The (110) surface of MgY2Se3 in I4/mmm (11.2 Å film) was studied in mBEEF, where its calculated band gap equals 0.00 eV.
Within PBEsol, a (110) slab of Hf4C3N in P4/mmm (d_slab = 11.4 Å) is found to have a calculated band gap of 0.00 eV.
The (010) surface of CaLaCuTe3 in P21/m (8.6 Å film) was studied in r2SCAN, where its calculated band gap equals 1.55 eV.
SrPtAl3 in Fmm2 was studied in OFR2, where its calculated band gap equals 0.00 eV.
ordered Mg0.2Cd0.2Hg0.6S in R3m was studied in HSE06, where its calculated band gap equals 1.10 eV.
Within PBEsol+DMFT, the (110) surface of Ni4Zn in I4/m (3.9 Å film) is found to have a calculated band gap of 0.00 eV.
Within OFR2, IrPtTe6 in R-3 is found to have a calculated band gap of 0.00 eV.
Within r2SCAN+D4, a (11-20) slab of LaAu4AgGa2 in R-3m (d_slab = 8.9 Å) is found to have a calculated band gap of 0.00 eV.
SrNi2Ga2 in Fddd was studied in optPBE-vdW, where its calculated band gap equals 0.00 eV.
A (11-20) slab of ordered Mg0.4Cd0.6S0.8Te0.2 in R3m (d_slab = 6.3 Å) was studied in HSE06, where its calculated band gap equals 2.69 eV.
Within PBEsol, MoIr2Al in P4/mmm is found to have a calculated band gap of 0.00 eV.
Cu5Ge in C2/m was studied in HSE06, where its calculated band gap equals 0.00 eV.
Within PBEsol, calcium zirconate (CaZrO3) in Cmcm is found to have a calculated band gap of 2.94 eV.
Fr3OI in P63/mmc was studied in r2SCAN, where its calculated band gap equals 1.72 eV.
Within HSE06, a (100) slab of Nb3B4 in Immm (d_slab = 6.3 Å) is found to have a calculated band gap of 0.00 eV. Experiment gives bulk Nb3B4 (Immm) a band gap of 0 eV (metallic, no gap).
Within HSE06, MoPd3 in I4/mmm is found to have a calculated band gap of 0.00 eV.
Within HSE12+SOC, a slab model of the (100) surface of SrMgAg (roughly 9 angstroms thick, using the ordered phase's crystallographic axes, outermost silver atoms replaced by copper) is found to have a calculated band gap of 0.00 eV.
The (101) surface of NiAuIn4 in P4/mmm (14.6 Å film) was studied in HSE12, where its calculated band gap equals 0.00 eV.
Within r2SCAN, a (11-20) slab of NiCuSn6 in R-3 (d_slab = 9.3 Å) is found to have a calculated band gap of 0.00 eV.
MgZr3Sc3Sn in Pm was studied in HSE06, where its calculated band gap equals 0.00 eV.
SrMoW5S8 in P1 was studied in r2SCAN, where its calculated band gap equals 0.00 eV.
A (010) slab of aluminum niobate (AlNbO4) in P21212 (d_slab = 7.4 Å) was studied in GW (G0W0@r2SCAN), where its calculated band gap equals 4.93 eV.
The (100) surface of HfZr2Ga2 in P4/mbm (3.6 Å film) was studied in v2-sregTM, where its calculated band gap equals 0.00 eV.
A slab model of the (010) surface of TiCoNi2Al2 (roughly 12 angstroms thick, using the ordered phase's crystallographic axes, outermost aluminum atoms replaced by silicon) was studied in HSE06, where its calculated band gap equals 0.00 eV.
Within WC, Ga4NP3 in P3m1 is found to have a calculated band gap of 0.00 eV.
Within HSE06, AgCu2GaS4 in Pmn21 is found to have a calculated band gap of 0.00 eV.
A slab model of the (11-20) surface of NiAuSnSb (roughly 10 angstroms thick, using the ordered phase's crystallographic axes, outermost tin atoms replaced by indium) was studied in HSE06, where its calculated band gap equals 0.00 eV.
Within HSE06, Cu2SiSe3 in Imm2 (remark: doubtful) is found to have a calculated band gap of 0.52 eV.
Within SCAN, Cs3KNa2P3H3 in R3 is found to have a calculated band gap of 1.28 eV.
Within HISS, the (10-10) surface of Y3Pd2Zn in P-3m1 (12.8 Å film) is found to have a calculated band gap of 0.00 eV.
A (100) slab of ordered Sc0.25In0.5Al0.25N in I-4 (d_slab = 12.0 Å) was studied in HSE06, where its calculated band gap equals 0.79 eV.
Cs2AgCuO4 in Amm2 was studied in r2SCAN, where its calculated band gap equals 1.40 eV.